Ga2N5Sc2Y in R-3m was studied in PBEsol, where its density equals 5.837 g/cm³, its mean distance to the nearest neighbour equals 2.207 Å, its lattice constant a equals 3.184 Å, its lattice constant c equals 37.76 Å and its mean distance from the Ga site to its 6 nearest neighbours equals 2.178 Å.

Within PBEsol, CdTe in P63/mmc is found to have a density of 7.296 g/cm³, a mean distance to the nearest neighbour of 3.012 Å, a lattice constant a of 4.236 Å, a lattice constant c of 7.030 Å and a mean distance from the Cd site to its 8 nearest neighbours of 3.138 Å. Experimentally, CdTe (cubic, F-43m) has a density of 5.86 g/cm³.

Within PBE, AsCu3 in Pm-3m is found to have a density of 8.275 g/cm³, a mean distance to the nearest neighbour of 2.661 Å, a lattice constant a of 3.763 Å and a mean distance from the As site to its 12 nearest neighbours of 2.661 Å. When AsCu3 (hexagonal) is measured, the density is 8 g/cm³.

Within PBE, GaInN3Sc in C2/m is found to have a density of 6.562 g/cm³, a mean distance to the nearest neighbour of 2.195 Å, a lattice constant a of 5.537 Å, a lattice constant b of 9.608 Å, a lattice constant c of 5.483 Å and a β of the conventional cell of 109.6 °.

Al4GdY in F-43m was studied in PBE, where its density equals 4.786 g/cm³, its mean distance to the nearest neighbour equals 2.950 Å, its lattice constant a equals 7.891 Å and its mean distance from the Gd site to its 16 nearest neighbours equals 3.308 Å.

Within PBEsol, PbSb2Te4 in I-4m2 is found to have a density of 6.845 g/cm³, a mean distance to the nearest neighbour of 3.027 Å, a lattice constant a of 6.152 Å, a lattice constant c of 12.32 Å and a mean distance from the Pb site to its 6 nearest neighbours of 3.107 Å.

Pt2S2SeTe in Pm was studied in PBE+D3(BJ), where its density equals 9.453 g/cm³, its mean distance to the nearest neighbour equals 2.462 Å, its lattice constant a equals 5.318 Å, its lattice constant b equals 3.701 Å, its lattice constant c equals 11.80 Å and its β of the conventional cell equals 90.15 °.

zinc-blende ZnS in F-43m was studied in PBE, where its density equals 4.009 g/cm³, its mean distance to the nearest neighbour equals 2.358 Å, its lattice constant a equals 5.445 Å and its shortest distance from Zn to another atom equals 2.358 Å. Experiment gives it a density of 4.09 g/cm³ (β, 300 K) and a = 5.417 Å (sphalerite).

Within PBEsol, SrPbTi2O6 in I4mm is found to have a density of 6.666 g/cm³, a mean distance to the nearest neighbour of 2.037 Å, a lattice constant a of 5.513 Å, a lattice constant c of 7.975 Å and a mean distance from the Pb site to its 12 nearest neighbours of 2.788 Å.

Mg3GeO4 in Cm was studied in r2SCAN+rVV10, where its density equals 4.121 g/cm³, its mean distance to the nearest neighbour equals 1.992 Å, its lattice constant a equals 4.255 Å, its lattice constant b equals 4.178 Å, its lattice constant c equals 9.687 Å and its β of the conventional cell equals 101.3 °.

Within r2SCAN, fluorite-type magnesium difluoride is found to have a density of 3.468 g/cm³, a mean distance to the nearest neighbour of 2.132 Å, a lattice constant a of 4.923 Å and a mean distance from the Mg site to its 8 nearest neighbours of 2.132 Å. As measured, MgF2 (tetragonal, P42/mnm) has a density of 3.177 g/cm³ (single crystal, 298 K).

K2WCl6 (dipotassium hexachlorotungstate) in Fm-3m was studied in PBEsol, where its density equals 3.474 g/cm³, its mean distance to the nearest neighbour equals 2.594 Å, its lattice constant a equals 9.682 Å and its mean distance from the W site to its 6 nearest neighbours equals 2.357 Å. When it is measured, a = 9.88 Å (K2PtCl6 type).